DFT results

[DFT-HSE06] LiMgBeInTe4 [I-4]: calculated bandgap energy = 2.53 eV